DFT results

We ran a dielectric-dependent hybrid with spin–orbit coupling on the junction between SrHf0.25Sn0.75O3 and barium titanate on BaTiO3(001) (remark: this method failed a lab check: barrier for electrons) and found that its CBM of BaTiO3 relative to SrHf0.25Sn0.75O3 is -1.372 eV.
We ran HSE06 with spin–orbit coupling on the junction between In0.5Al0.5As and In0.625Al0.375As0.8125P0.1875 on InP(001) and found that its CBM of In0.625Al0.375As0.8125P0.1875 relative to In0.5Al0.5As is -0.095 eV, its VBM of In0.5Al0.5As relative to In0.625Al0.375As0.8125P0.1875 is -0.008 eV, its calculated band gap E_g of In0.5Al0.5As is 1.429 eV and its calculated band gap E_g of In0.625Al0.375As0.8125P0.1875 is 1.326 eV.
We ran HSE06 with spin–orbit coupling on the junction between magnesium sulfide and Zn0.5Cd0.0625Mg0.4375S0.75Te0.25 on MgS(001) and found that its CBM of Zn0.5Cd0.0625Mg0.4375S0.75Te0.25 relative to MgS is -0.345 eV, its VBM of MgS relative to Zn0.5Cd0.0625Mg0.4375S0.75Te0.25 is -1.706 eV, its calculated band gap E_g of MgS is 4.539 eV and its calculated band gap E_g of Zn0.5Cd0.0625Mg0.4375S0.75Te0.25 is 2.488 eV.
We ran HSE06 with spin–orbit coupling on the junction between In0.5625Ga0.4375As0.75Sb0.25 and In0.5625Al0.4375As0.75Sb0.25 on InP(001) and found that its CBM of In0.5625Al0.4375As0.75Sb0.25 relative to In0.5625Ga0.4375As0.75Sb0.25 is 0.393 eV, its VBM of In0.5625Ga0.4375As0.75Sb0.25 relative to In0.5625Al0.4375As0.75Sb0.25 is 0.220 eV, its calculated band gap E_g of In0.5625Ga0.4375As0.75Sb0.25 is 0.372 eV and its calculated band gap E_g of In0.5625Al0.4375As0.75Sb0.25 is 0.986 eV.
When Al0.5Ga0.5As/GaAs on GaAs0.875Sb0.125(001) is calculated with HSE06 with spin–orbit coupling, the CBM of GaAs relative to Al0.5Ga0.5As is -0.414 eV, the VBM of Al0.5Ga0.5As relative to GaAs is -0.303 eV, the calculated band gap E_g of Al0.5Ga0.5As is 1.881 eV and the calculated band gap E_g of GaAs is 1.164 eV. Experiment gives the interface of GaAs with Ga0.5Al0.5As a valence band offset of 210 meV (GaAs's edge is the higher, deduced from modulation-doped p-channel heterojunction).
When In0.75Al0.25P/InAs0.875P0.125 on InP(001) is calculated with HSE06 with spin–orbit coupling, the CBM of InAs0.875P0.125 relative to In0.75Al0.25P is -0.741 eV, the VBM of In0.75Al0.25P relative to InAs0.875P0.125 is -0.571 eV, the calculated band gap E_g of In0.75Al0.25P is 1.759 eV and the calculated band gap E_g of InAs0.875P0.125 is 0.447 eV.
When the junction between gallium nitride and In0.1875Ga0.8125N on ZnO(10−10) is calculated with HSE06 with spin–orbit coupling, the CBM of In0.1875Ga0.8125N relative to GaN is -0.437 eV, the calculated band gap E_g of GaN is 3.047 eV and the calculated band gap E_g of In0.1875Ga0.8125N is 2.436 eV.
We ran HSE06 with spin–orbit coupling on the junction between GaAs0.5625Sb0.4375 and In0.0625Al0.9375As0.5Sb0.5 on InP(001) and found that its CBM of In0.0625Al0.9375As0.5Sb0.5 relative to GaAs0.5625Sb0.4375 is 0.470 eV, its VBM of GaAs0.5625Sb0.4375 relative to In0.0625Al0.9375As0.5Sb0.5 is 0.395 eV, its calculated band gap E_g of GaAs0.5625Sb0.4375 is 0.690 eV and its calculated band gap E_g of In0.0625Al0.9375As0.5Sb0.5 is 1.555 eV.